Computed values

SF₆ on 4H-SiC(0001) terminated by one H atom per surface Si atom, coverage 1.02 per nm², intact by rev-vdW-DF2//r²SCAN+rVV10 (remark: not checked against measurements) => adsorption energy (negative if bound) -0.15 eV
dissociative ionization of gaseous MoBr₂(CO)₃ into MoBr(CO)₃ + Br⁺ + 2 e⁻ by electron impact by r²SCAN-D4//ωB97X-D3(BJ) (remark: not checked against measurements; a ground state's spin is unsure) => thermochemical threshold energy at 0 K 14.44 eV